1. CH2CC adspecies on the Si-terminated (011) surface of PtSi (cell axes b < a < c): r²SCAN+rVV10//rev-vdW-DF2 (remark: the same calculation in rev-vdW-DF2 missed its lab check) formation energy with CH4(g) and H2(g) as reference states 4.33 eV
2. tetragonal perovskite barium titanate, B_Ti: DFT-r2SCAN (remark: the perfect host is probably unstable at 0 K) no. of unpaired e⁻ (charge +3) 0.0, no. of unpaired e⁻ (charge +2) 1, no. of unpaired e⁻ (charge +1) 0.0, no. of unpaired e⁻ (charge -1) 0.0
3. the gas-phase reaction AlEt3(NHMe2) → AlEt3 + HNMe2: r²SCAN-D4//PBE0-D3(BJ) (remark: this method missed its lab check) bond dissociation enthalpy at 298 K 117.6 kJ mol⁻¹
4. gaseous Ti(NMe2)(OH)2, name: (dimethylamido)dihydroxotitanium: r²SCAN-D4//ωB97X-D3(BJ) (remark: not checked against measurements; a ground state's spin is unsure) EA_ad 0.03 eV, vertical electron detachment energy of the anion 0.47 eV
5. amorphous SiBCN with 8% H (modelled as Si28B24N54C8H10), one Ar atom, at one cell's bottleneck, in a ring of 4 Si, 4 B, 2 C and 6 N atoms, centred 1.71 Å from the nearest atom of the undisturbed glass, closest contact Ar to H 2.22 Å, at the transition state: r²SCAN+rVV10 (remark: the glass is a bond-switching model) highest harmonic eigenfrequency of the guest with the glass immobilised 290 cm⁻¹, 2nd highest harmonic normal-mode frequency of the gas species with the glass network fixed 110 cm⁻¹
6. unpassivated a-InGaZnO4 surface, reaction AlCl3 → AlCl2* + Cl* (dissociative adsorption), 1.16 nm² supercell: RPBE//r²SCAN+rVV10 (remark: r2SCAN+rVV10 missed its lab check on barriers; one patch of a glass that a learned potential made) ΔE‡ relative to the adsorbed reactants -0.10 eV, ΔETS (vs. separated reactants) -2.12 eV, reverse barrier height 0.32 eV, overall Ea (max. rise from any state to a later state) 0.00 eV
7. 4H-silicon carbide, S_C–Ti_Si, 4H polytype, charge 0, C3v symmetry, atom: the defect's S, with 3 Si and 1 Ti as neighbours: RPBE at r²SCAN's lattice Einstein frequency along the stiffest axis (all other atoms fixed) 402 cm⁻¹
8. gaseous CoCl(CO), name: carbonylchlorocobalt: ωB97M-V//ωB97X-D3(BJ) (remark: not checked against measurements; spin-contaminated) vertical electron detachment energy of the anion 1.89 eV